DFT results

We ran r²SCAN+rVV10 on an m-HfO2 (110) slab in vacuum (P21/c, 7 cation layers) (without adsorbed species) (remark: not checked against measurements) and found that its avg. bond length (cation layer no. 1 from the higher-vacuum-level surface) is 2.039 angstrom, its avg. bond length (cation layer no. 2 from the higher-vacuum-level surface) is 2.137 angstrom, its avg. bond length (cation layer no. 3 from the higher-vacuum-level surface) is 2.125 angstrom, its avg. bond length (cation layer no. 4 from the higher-vacuum-level surface) is 2.125 angstrom, its avg. bond length (cation layer no. 5 from the higher-vacuum-level surface) is 2.118 angstrom and its avg. bond length (cation layer no. 6 from the higher-vacuum-level surface) is 2.123 angstrom.
We ran r²SCAN+rVV10 on a free-standing (101) film of 8 cation layers cut from polar orthorhombic (Pca21) ZrO2 (polar axis c, with 1 × (Cl⁻ added on the positive face and H⁺ added on the negative face) per 37 Å² cell) (remark: not checked against measurements) and found that its average bond length in cation layer 1 from the positive polar surface is 2.119 angstrom, its average bond length in cation layer 2 from the positive polar surface is 2.163 angstrom, its average bond length in cation layer 3 from the positive polar surface is 2.150 angstrom, its average bond length in cation layer 4 from the positive polar surface is 2.151 angstrom, its average bond length in cation layer 5 from the positive polar surface is 2.148 angstrom and its average bond length in cation layer 6 from the positive polar surface is 2.147 angstrom.
When a free-standing (110) film of 8 cation layers cut from polar orthorhombic (Pca21) Hf0.5Zr0.5O2 (polar axis c, Hf and Zr in alternate planes, with 3 × (O added as a peroxide) on each face per 37 Å² cell) is calculated with r²SCAN+rVV10 (remark: not checked against measurements), the avg. bond length (cation layer no. 1 from the higher-vacuum-level surface) is 2.104 angstrom, the avg. bond length (cation layer no. 2 from the higher-vacuum-level surface) is 2.116 angstrom, the avg. bond length (cation layer no. 3 from the higher-vacuum-level surface) is 2.142 angstrom, the avg. bond length (cation layer no. 4 from the higher-vacuum-level surface) is 2.138 angstrom, the avg. bond length (cation layer no. 5 from the higher-vacuum-level surface) is 2.139 angstrom and the avg. bond length (cation layer no. 6 from the higher-vacuum-level surface) is 2.142 angstrom.